When gaseous Ti(OiPr) (name: isopropoxotitanium) is calculated with binary-encounter-Bethe (BEB) theory on G0W0 levels//ωB97X-D3(BJ) (remark: not checked against measurements; a ground state's spin is unsure), the total electron-impact ionization cross section at 50 eV is 15.4 Å², the total electron-impact ionization cross section at 70 eV is 16.1 Å², the total electron-impact ionization cross section at 100 eV is 15.6 Å², the total electron-impact ionization cross section at 200 eV is 12.5 Å², the total electron-impact ionization cross section at 500 eV is 7.39 Å² and the total electron-impact ionization cross section at 1000 eV is 4.50 Å².